Simulation summary

LAK with a full core hole on r²SCAN geometries predicts that an O atom (neighbours Zn at 1.84 Å (which has 3 O), In at 2.09 Å (6 O), In at 2.11 Å (6 O); 3.0 Å from the defect) at an O vacancy (charge 0; the missing O was bonded to 1 In, 1 Ga and 2 Zn; nearest metals Ga at 1.7 Å, In at 1.8 Å, Zn at 2.5 Å, Zn at 2.6 Å and Ga at 3.4 Å) in a-InGaZnO₄ cooled at a rate of 270 × 10¹² K/s (broadening of 1 eV, energy axis shifted so the ZnO peak matches experiment) (remark: not checked against measurements; a learned potential made the glass) has a peak cross-section of the O K-edge absorption (1st of 2 peaks) of 1.08 Mb and a peak cross-section of the O K-edge absorption (2nd of 2 peaks) of 0.60 Mb.

r²SCAN with a full core hole gives the mean spectrum of 32 random O atoms in a-In–Ga–Zn–O with cation ratio In:Ga:Zn = 2:2:1 (non-defective, convolved with a 1 eV broadening function, energies calibrated using the peak observed for ZnO) (remark: not checked against measurements; a learned potential made the glass) a peak cross-section of the O K-edge absorption (the only peak) of 0.92 Mb.

LAK with a full core hole on r²SCAN geometries gives an O atom (neighbours In at 2.09 Å (which has 6 O), In at 2.15 Å (6 O), In at 2.18 Å (6 O), In at 2.32 Å (6 O)) in In₂O₃ in the amorphous state (quenched structure 2, no defects, broadening of 1 eV, energy axis shifted so the ZnO peak matches experiment) (remark: not checked against measurements; a learned potential made the glass) a peak cross-section of the O K-edge absorption (1st of 2 peaks) of 1.01 Mb and a peak cross-section of the O K-edge absorption (2nd of 2 peaks) of 0.89 Mb.

r²SCAN with half a core hole predicts that an O atom (neighbours Ga at 1.83 Å (which has 4 O), Zn at 2.00 Å (4 O), Ga at 2.07 Å (5 O), Zn at 2.07 Å (5 O)) in a-In–Ga–Zn–O with cation ratio In:Ga:Zn = 1:1:4 (no defects, quench no. 2, restructured to lower energy, spectral broadening 1 eV, energy calibration based on the experimental peak position of ZnO) (remark: not checked against measurements; a learned potential made the glass) has a peak cross-section of the O K-edge absorption (1st of 3 peaks) of 1.13 Mb, a peak cross-section of the O K-edge absorption (2nd of 3 peaks) of 0.98 Mb and a peak cross-section of the O K-edge absorption (3rd of 3 peaks) of 0.50 Mb.

LAK with a full core hole on r²SCAN geometries predicts that an O atom (of a hydroxyl; neighbours In at 2.07 Å (which has 6 O), In at 2.26 Å (6 O); H at 0.984 Å; 0.98 Å from the defect) at interstitial H (charge +1; as a hydroxyl; nearest metals Ga at 2.4 Å, In at 2.6 Å, In at 2.9 Å, In at 3.1 Å and In at 3.3 Å) in a-In–Ga–Zn–O with cation ratio In:Ga:Zn = 10:1:1 (broadening of 1 eV, energy axis shifted so the ZnO peak matches experiment) (remark: not checked against measurements; a learned potential made the glass; includes a lasting rearrangement of the glass) has a peak cross-section of the O K-edge absorption (1st of 2 peaks) of 1.10 Mb and a peak cross-section of the O K-edge absorption (2nd of 2 peaks) of 0.93 Mb.

r²SCAN with a full core hole gives an O atom (neighbours Ga at 1.95 Å (which has 5 O), In at 2.06 Å (5 O), In at 2.10 Å (6 O)) in a-In–Ga–Zn–O with cation ratio In:Ga:Zn = 3:1:2 (quenched structure 1, no defects, broadening of 1 eV, energy axis shifted so the ZnO peak matches experiment) (remark: not checked against measurements; a learned potential made the glass) a peak cross-section of the O K-edge absorption (1st of 2 peaks) of 0.99 Mb and a peak cross-section of the O K-edge absorption (2nd of 2 peaks) of 0.69 Mb.

r²SCAN with half a core hole gives an O atom (neighbours Ga at 1.88 Å (which has 4 O), Ga at 1.91 Å (4 O), Ga at 1.96 Å (5 O)) in a-In–Ga–Zn–O with cation ratio In:Ga:Zn = 1:3:2 (quenched structure 4, no defects, broadening of 1 eV, energy axis shifted so the ZnO peak matches experiment) (remark: not checked against measurements; a learned potential made the glass) a peak cross-section of the O K-edge absorption (1st of 2 peaks) of 1.52 Mb and a peak cross-section of the O K-edge absorption (2nd of 2 peaks) of 0.48 Mb.

r²SCAN with half a core hole predicts that an O atom (neighbours Ga at 1.88 Å (which has 4 O), Ga at 2.02 Å (5 O), In at 2.15 Å (6 O), In at 2.40 Å (6 O); 2.6 Å from the defect) at an O vacancy (charge +2; the missing O was bonded to 2 Ga and 1 Zn; nearest metals Zn at 2.0 Å, Ga at 2.2 Å, Ga at 2.3 Å, Ga at 2.5 Å and Ga at 3.3 Å) in a-In–Ga–Zn–O with cation ratio In:Ga:Zn = 2:1:1 (broadening of 1 eV, energy axis shifted so the ZnO peak matches experiment) (remark: not checked against measurements; a learned potential made the glass) has a peak cross-section of the O K-edge absorption (1st of 3 peaks) of 1.08 Mb, a peak cross-section of the O K-edge absorption (2nd of 3 peaks) of 0.99 Mb and a peak cross-section of the O K-edge absorption (3rd of 3 peaks) of 0.49 Mb.

LAK with a full core hole on r²SCAN geometries gives an O atom (neighbours In at 2.06 Å (which has 4 O), In at 2.09 Å (6 O), Ga at 2.18 Å (5 O), In at 2.22 Å (5 O)) in amorphous indium-gallium oxide (3:1 In:Ga) (quenched structure 2, no defects, broadening of 1 eV, energy axis shifted so the ZnO peak matches experiment) (remark: not checked against measurements; a learned potential made the glass) a peak cross-section of the O K-edge absorption (1st of 3 peaks) of 0.95 Mb, a peak cross-section of the O K-edge absorption (2nd of 3 peaks) of 0.74 Mb and a peak cross-section of the O K-edge absorption (3rd of 3 peaks) of 0.61 Mb.

r²SCAN with a full core hole predicts that an O atom (of a hydroxyl; neighbours Ga at 1.94 Å (which has 4 O), Zn at 2.05 Å (4 O), Zn at 2.21 Å (5 O); H at 0.998 Å; 1.0 Å from the defect) at interstitial H (charge +1; as a hydroxyl; nearest metals Ga at 2.4 Å, Zn at 2.5 Å, Zn at 2.6 Å, Zn at 2.8 Å and Ga at 2.9 Å) in a-In–Ga–Zn–O with cation ratio In:Ga:Zn = 1:1:2 (broadening of 1 eV, energy axis shifted so the ZnO peak matches experiment) (remark: not checked against measurements; a learned potential made the glass) has a peak cross-section of the O K-edge absorption (1st of 2 peaks) of 1.47 Mb and a peak cross-section of the O K-edge absorption (2nd of 2 peaks) of 0.30 Mb.

LAK with a full core hole on r²SCAN geometries predicts that an O atom (neighbours Ga at 1.90 Å (which has 5 O), Ga at 2.01 Å (5 O), Ga at 2.07 Å (5 O), In at 2.26 Å (6 O)) in amorphous indium-gallium oxide (1:1 In:Ga) (quenched structure 1, no defects, broadening of 1 eV, energy axis shifted so the ZnO peak matches experiment) (remark: not checked against measurements; a learned potential made the glass) has a peak cross-section of the O K-edge absorption (1st of 5 peaks) of 1.13 Mb, a peak cross-section of the O K-edge absorption (2nd of 5 peaks) of 0.71 Mb, a peak cross-section of the O K-edge absorption (3rd of 5 peaks) of 0.77 Mb, a peak cross-section of the O K-edge absorption (4th of 5 peaks) of 0.78 Mb and a peak cross-section of the O K-edge absorption (5th of 5 peaks) of 0.39 Mb.

r²SCAN with a full core hole predicts that an O atom (neighbours Zn at 2.00 Å (which has 4 O), Zn at 2.04 Å (4 O), Zn at 2.05 Å (4 O), In at 2.11 Å (4 O)) in a-In–Ga–Zn–O with cation ratio In:Ga:Zn = 4:2:3 (quenched structure 4, no defects, broadening of 1 eV, energy axis shifted so the ZnO peak matches experiment) (remark: not checked against measurements; a learned potential made the glass) has a peak cross-section of the O K-edge absorption (1st of 2 peaks) of 0.68 Mb and a peak cross-section of the O K-edge absorption (2nd of 2 peaks) of 1.07 Mb.

LAK with a full core hole on r²SCAN geometries gives an O atom (neighbours Ga at 1.89 Å (which has 5 O), Zn at 1.99 Å (4 O), In at 2.13 Å (6 O), In at 2.48 Å (6 O)) in a-In–Ga–Zn–O with cation ratio In:Ga:Zn = 1:3:6 (quenched structure 4, no defects, broadening of 1 eV, energy axis shifted so the ZnO peak matches experiment) (remark: not checked against measurements; a learned potential made the glass) a peak cross-section of the O K-edge absorption (1st of 3 peaks) of 0.88 Mb, a peak cross-section of the O K-edge absorption (2nd of 3 peaks) of 0.85 Mb and a peak cross-section of the O K-edge absorption (3rd of 3 peaks) of 0.77 Mb.

r²SCAN with a full core hole gives an O atom (neighbours Ga at 1.83 Å (which has 4 O), Ga at 1.91 Å (5 O), Ga at 1.94 Å (5 O)) in amorphous Ga2O3 (defect-free, quenched sample 3, 1 eV broadening, energy scale calibrated to ZnO's measured peak) (remark: not checked against measurements; a learned potential made the glass) a peak cross-section of the O K-edge absorption (1st of 3 peaks) of 1.33 Mb, a peak cross-section of the O K-edge absorption (2nd of 3 peaks) of 0.72 Mb and a peak cross-section of the O K-edge absorption (3rd of 3 peaks) of 0.85 Mb.

LAK with a full core hole on r²SCAN geometries gives an O atom (neighbours Ga at 1.88 Å (which has 4 O), Ga at 1.89 Å (4 O), Zn at 1.99 Å (4 O)) in a-In–Ga–Zn–O with cation ratio In:Ga:Zn = 2:1:2 (quenched structure 1, no defects, broadening of 1 eV, energy axis shifted so the ZnO peak matches experiment) (remark: not checked against measurements; a learned potential made the glass) a peak cross-section of the O K-edge absorption (1st of 3 peaks) of 1.22 Mb, a peak cross-section of the O K-edge absorption (2nd of 3 peaks) of 1.12 Mb and a peak cross-section of the O K-edge absorption (3rd of 3 peaks) of 0.39 Mb.

r²SCAN with half a core hole gives an O atom (neighbours Ga at 1.94 Å (which has 4 O), In at 2.07 Å (4 O), In at 2.19 Å (6 O), In at 2.30 Å (6 O)) in a-In–Ga–Zn–O with cation ratio In:Ga:Zn = 3:1:1 (quenched structure 2, no defects, broadening of 1 eV, energy axis shifted so the ZnO peak matches experiment) (remark: not checked against measurements; a learned potential made the glass) a peak cross-section of the O K-edge absorption (1st of 2 peaks) of 0.98 Mb and a peak cross-section of the O K-edge absorption (2nd of 2 peaks) of 1.04 Mb.